According to DFT-r2SCAN, one impact of a neutral 15 eV Ar atom on Cl:Si0.5Ge0.5(100)-2×1 with one terminal Cl on each of the two atoms of every dimer (at normal incidence onto a 0 K slab, aimed 0.1 Å from the highest Si, flight line 0.64 Å from Cl (height 1.9 Å above the top) and 0.10 Å from Si (at the top)) (remark: not checked against measurements; a longer run might end differently; one trajectory, not a mean) has a lasting energy change (of the relaxed slab and whatever left it, at rest, over the untouched slab and the free projectile) of 3.29 eV.
At the r2SCAN+rVV10 on r2SCAN geometries level, one impact of a neutral 5 eV Cl atom on bare m-HfO2(-111) surface (perpendicular impact, aimed 0.80 Å laterally from an O atom lying 1.2 Å beneath the top and 1.59 Å from a Hf atom 1.2 Å beneath the top, 0 K slab) (remark: not checked against measurements; one trajectory, not a mean) shows a lasting energy change (of the relaxed slab holding the Cl and whatever left it, at rest, over the untouched slab and the free projectile) of -1.54 eV.
At the PBEsol on r2SCAN geometries level, one impact of a neutral 25 eV Ar atom on clean Si(100) surface with the p(2×2) buckled-dimer reconstruction (incident at 30° from the normal, on a line that passes 0.69 Å from Si at the top and 1.27 Å from Si 1.4 Å below the top, slab at 0 K) (remark: not checked against measurements; not converged with the k-mesh; one trajectory, not a mean) shows a lasting energy change (of the relaxed slab and whatever left it, at rest, over the untouched slab and the free projectile) of 2.50 eV.
According to RPBE on r2SCAN geometries, one impact of a neutral 25 eV Kr atom on Si-CH3-capped amorphous SiO2 with 4.1 groups per nm² (perpendicular incidence, aimed 0.1 Å off the highest Si atom, path 1.28 Å from H (1.7 Å above the top) and 1.40 Å from C (0.8 Å above the top), substrate at 0 K) (remark: not checked against measurements; one trajectory, not a mean; a learned potential made the glass; too near zero to tell its sign) has a lasting energy change (of the relaxed slab and whatever left it, at rest, over the untouched slab and the free projectile) of 0.14 eV.
According to r2SCAN+rVV10 on r2SCAN geometries, one impact of a neutral 50 eV Ar atom on clean TiN(100) (incident at 30° from the normal, on a line that passes 0.06 Å from N at the top and 1.98 Å from Ti 0.2 Å below the top, slab at 0 K) (remark: not checked against measurements; one trajectory, not a mean) has a lasting energy change (of the relaxed slab and whatever left it, at rest, over the untouched slab and the free projectile) of 4.81 eV.